Computed values

Task: estimate the r2SCAN+rVV10 result for a shorted capacitor of polar (Pca21) ZrO2 (001) between Ti-ended TiN(111) electrodes (6 cation planes thick, rock-salt TiN strained to fit the film, abrupt single-domain model, polarization counted from cubic fluorite) (remark: this method missed its lab check; the film is so thin that its interfaces distort its middle; includes any change in the interface's bonding).
Answer: switching-induced shift of the electron injection barrier (P away from minus toward the electrode) 0.29 eV, ferroelectric modulation of the electron barrier height after scaling to a thick film (polarisation away from minus towards the electrode) 0.40 eV and λ_eff 0.032 angstrom

Task: estimate the PBEsol+SOC + Landauer transport result for the (10-13)[1-210] symmetrical tilt boundary in hexagonal close-packed hafnium (remark: the same calculation in r2SCAN missed its lab check).
Answer: specific resistance (resistance × area) 2.61 fΩ m², mean electron reflection probability 59.8 % and Landauer G/A 0.2292 ×10¹⁵ S/m²

Task: estimate the r2SCAN-D4//ωB97X-D3(BJ) result for the gas-phase dissociation AlMe(OiPr) → AlMe + OiPr (remark: not checked against measurements).
Answer: bond dissociation energy D_0 3.56 eV

Task: estimate the ωB97M-V//ωB97X-D3(BJ) result for gaseous Ir(NH2)3⁺ (cation of: triamidoiridium).
Answer: 2S+1 (ground state) 2

Q: What does B2GP-PLYP-D3(BJ)//ωB97X-D3(BJ) give for gaseous IrCl(OH)⁻ (triplet, anion of: chloro(hydroxo)iridium) (remark: the singlet is spin-contaminated, so the true gap is probably about twice this)?
A: The singlet–triplet electronic energy gap (ES − ET) is 0.37 eV.

Q: What does binary-encounter-Bethe (BEB) theory on Hartree-Fock orbitals with an ωB97M-V threshold give for gaseous AlMe3(NH3) (name: amminetrimethylaluminium) (remark: not checked against measurements)?
A: The total electron-impact ionization cross section at 10 eV is 0.386 Å², the total electron-impact ionization cross section at 12 eV is 1.15 Å², the total electron-impact ionization cross section at 15 eV is 2.92 Å², the total electron-impact ionization cross section at 20 eV is 6.60 Å², the total electron-impact ionization cross section at 30 eV is 11.6 Å² and the total electron-impact ionization cross section at 50 eV is 15.4 Å².

Task: estimate the r2SCAN + Boltzmann transport with a constant mean free path result for Sr10Al4Si6O in Immm, #71 (r2SCAN-relaxed structure, a < b < c) (remark: not checked against measurements).
Answer: transverse orbital magnetoresistance ratio averaged over three axes for field times mean free path of 100 T nm 2.1 %, transverse orbital magnetoresistance ratio averaged over three axes for field times mean free path of 1000 T nm 100 %, relative resistivity change from orbital motion in a longitudinal magnetic field, averaged over three axes at Bℓ = 100 T nm 1.1 % and relative resistivity change from orbital motion in a longitudinal magnetic field, averaged over three axes at Bℓ = 1000 T nm 34 %

Task: estimate the RPBE//r2SCAN+rVV10 result for the reaction Si(nPr)(OMe)3 → C6H15O3Si* + H* (by C-H scission; Si(nPr)(OMe)3 = trimethoxy(propyl)silane) on bare C54-TiSi2(001) (1.57 nm² cell) (remark: r2SCAN+rVV10 missed its lab check on barriers; a lower, reacted state exists; includes a rearrangement of the surface; the slab has a lower form).
Answer: surface reaction barrier starting from the adsorbed state 0.98 eV

Q: What does PBEsol + transition-state theory with r2SCAN vibrations give for Lu surface vacancy on C15 Al2Lu(100) (Lu-terminated) (most stable bulk-truncated termination) (remark: the same calculation in r2SCAN missed its lab check on pure metals' adatoms; a lower path may exist; this ideal face wouldn't be stable in equilibrium)?
A: The log10 of the single-defect diffusivity D in cm²/s at T = 300 °C along the slower of two orthogonal in-plane directions is -26.2.

Q: What does r2SCAN+rVV10//rev-vdW-DF2 give for high-temperature V3O5 in C2/c (remark: not checked against measurements; open d shells are described poorly without a U)?
A: The formation free energy at 200 °C including harmonic vibrational contributions, with solid V and O2 gas at 1 bar as reference states is -2.438 eV per atom, the formation free energy at 300 °C including harmonic vibrational contributions, with solid V and O2 gas at 1 bar as reference states is -2.379 eV per atom and the formation free energy at 400 °C including harmonic vibrational contributions, with solid V and O2 gas at 1 bar as reference states is -2.321 eV per atom.

Q: What does ωB97M-V//ωB97X-D3(BJ) give for the gas-phase dissociative electron attachment e⁻ + HfF4(SMe2) → HfF3(SMe2)⁻ (as loosely held pieces) + F (remark: not checked against measurements)?
A: The thermochemical threshold Eth(0 K) is 6.21 eV.

Q: What does HSE06 give for an O vacancy near the interface of amorphous HfO2 on amorphous InGaZn4O7 (5.5 Å into the amorphous InGaZn4O7 from interface 1, at a site bonded to 1 In + 3 Zn) (remark: one site in one model)?
A: The total spin magnetization in charge state 0 is 0.00 μB and the minimum zinc–zinc separation across the vacancy in the 0 charge state is 2.79 angstrom.

Task: estimate the r2SCAN with semicore states result for a Ga atom (bonded to 4 O at 1.84 to 1.91 Å) in amorphous In-Ga-Zn oxide (In:Ga:Zn = 3:1:2) (defect-free, quenched sample 2) (remark: such values missed their lab check; a learned potential made the glass).
Answer: ⁷¹Ga quadrupolar coupling constant C_Q 31.0 MHz

Q: What does rev-vdW-DF2 give for the reaction C2H5* + O* → CH3CH* + OH* on Mo(111) (remark: this method missed its lab check)?
A: The E_act vs. separately adsorbed reactants is 1.13 eV.

Q: What does r2SCAN give for an In atom (bonded to 5 O; 2.83 Å from the defect) at interstitial H (charge +1; as a hydroxyl; nearest metals Ga at 2.2 Å, Ga at 2.5 Å, Ga at 2.7 Å, In at 2.8 Å and Ga at 3.3 Å) in amorphous In-Ga-Zn oxide (In:Ga:Zn = 2:2:1) (remark: such values missed their lab check, which had only other elements; a learned potential made the glass)?
A: The QCC C_Q for In-115 is 248 MHz and the quadrupolar asymmetry parameter ηQ is 0.74.

Task: estimate the ωB97M-V//ωB97X-D3(BJ) result for the gas-phase dissociative electron attachment e⁻ + Co(SiH3) → Co + SiH3⁻ (remark: not checked against measurements).
Answer: thermochemical threshold Eth(0 K) 1.23 eV

Q: What does HSE06 on r2SCAN geometries give for an O atom (bonded to 2 In and 2 Ga; 3.67 Å from the defect) at interstitial H (charge -1; as a hydroxyl; nearest metals Zn at 2.3 Å, Zn at 2.5 Å, Zn at 2.7 Å, In at 2.7 Å and In at 2.8 Å) in amorphous In-Ga-Zn oxide (In:Ga:Zn = 4:2:3) (remark: such values missed their lab check; a learned potential made the glass; it may ionize in a larger cell; metals trap two of the electrons, and in HSE06 such forms are almost never as stable as charge +1; the sign means little, as η is near 1)?
A: The NQCC C_Q for ¹⁷O is 2.60 MHz.

Q: What does harmonic transition-state theory on RPBE//rev-vdW-DF2 give for the reaction MoOCl4* + H* → MoOCl3* + HCl* on Si-terminated Mo3Si(110) (remark: the saddle is only one stage's, and another may be higher; DFT didn't follow the whole path)?
A: The log10(kf/s⁻¹) at 200 °C, per site at unit coverages is 6.0, the log10(kf/s⁻¹) at 300 °C, per site at unit coverages is 7.5, the log10(kf/s⁻¹) at 400 °C, per site at unit coverages is 8.5 and the 300 °C reverse rate constant per site at unit coverages, log10(k/s⁻¹) is 10.7.

Task: estimate the ωB97X-D3(BJ) result for gaseous Si(SiMe3)F3⁺ (doublet, cation of: trifluoro(trimethylsilyl)silane).
Answer: Hirshfeld charge at the Si center 0.69 e, Hirshfeld charge on the trimethylsilyl ligand 0.68 e, q_Hirshfeld per F atom -0.12 e, Hirshfeld spin population on the central Si atom 0.38, Hirshfeld spin population on the trimethylsilyl ligand 0.46 and Hirshfeld spin population on each F atom 0.06

Task: estimate the r2SCAN+rVV10 result for an Al atom (bonded to 3 C, and to 2 Ru and Al of the surface) of intact adsorbed AlMe3 on clean RuAl(110) (areal coverage of 1.00 per square nanometer).
Answer: min. Al-C bond distance 1.96 angstrom, largest bond length d(Al–C) 2.13 angstrom, bond length between adsorbate Al and surface Ru 2.51 angstrom, length of the Al–Al bond to the surface 2.68 angstrom and height above the topmost non-hydrogen atom of the adsorbate-free surface 2.1 angstrom

Q: What does HSE06 on r2SCAN geometries give for an O atom (bonded to 1 In, 1 Ga and 1 Zn; to 1 In, 1 Ga and 2 Zn without the defect; 2.64 Å from the defect) at an O vacancy (charge +2; the missing O was bonded to 2 Ga and 1 Zn; nearest metals Ga at 2.1 Å, Zn at 2.2 Å, Ga at 2.6 Å, Zn at 3.0 Å and In at 3.2 Å) in amorphous InGaZnO4 (remark: such values missed their lab check; a learned potential made the glass)?
A: The NQCC C_Q for ¹⁷O is 3.57 MHz.

Task: estimate the LDA result for HfO2:La,Gd (P21/c monoclinic), La on 3.12% and Gd on 3.12% of cation sites, compensating vacancies on 1.56% of O sites (unstressed, disorder represented by a single Hf30LaGdO63 quasirandom cell) (remark: not checked against measurements).
Answer: pseudocubic lattice parameter, shortest axis 5.072 angstrom, intermediate pseudocubic lattice constant 5.169 angstrom and longest pseudocubic lattice constant 5.234 angstrom

Q: What does HSE06//r2SCAN+rVV10 give for silicon (110), monolayer hydrogen-terminated (one H per top Si atom), after 9.6 H per nm² are replaced by bromine (in-plane supercell area: 1.25 nm2) (remark: a rebuilt layer, which a real surface needn't reach; r2SCAN+rVV10 missed its lab check on level shifts)?
A: The vacuum-referenced VBM of the slab's upper half is -6.10 eV and the LUMO level of the upper half of the slab relative to vacuum is -4.56 eV.

Task: estimate the ωB97X-D3(BJ) result for gaseous OsOCl⁺ (triplet, cation of: chlorooxoosmium) (remark: a ground state's spin is unsure).
Answer: zero point energy (ZPE) 0.110 eV